Q: What does r2SCAN give for hcp Ru(0001) with a flat, clean surface ((1×1) surface cell) (remark: not checked against measurements)?
A: The fraction of electrons reflected into another band is 0.12.